Simulation summary

missing O atom near the interface of amorphous La2O3 with amorphous HfO2, 5.2 Å from interface 2 in a-HfO2, coordinated by 3 Hf / DFT-HSE06 (remark: one site in one model; the glass itself may hold the carrier; not converged with the cell's size; this method missed its lab check; includes rebonding) / Franck–Condon (vertical) transition level from charge 0 to -1, above E_v of a-La2O3 4.82 eV / reorganization energy in the final charge state, q = 0 → -1 0.74 eV / Franck–Condon (vertical) transition level from charge -1 to 0, above E_v of a-La2O3 2.87 eV / reorganization energy in the final charge state, q = -1 → 0 1.21 eV / 1D configuration coordinate offset ΔQ, charge states 0/-1 19.2 amu^½ Å